## Cd5HgS3Te2Se in Pm
PBE results
ΔH_mix relative to Cd₅HgS₃Te₃ (Pm) and Cd₅HgS₃Se₃ (Pm): 2.760 meV per atom